Crystal	Symmetry	System	Functional	Largest spin moment on one atom [μB]
IrCdSr3O6	R-3c, no. 167	-	DFT-LDA	0.297
AuPdPtNi	Cm, no. 8	-	PW91	0.778
CrSiTe3	-	sheet	rSCAN	3.319
MnLi2N2	P-3m1, no. 164	-	GGA-PBEsol	2.493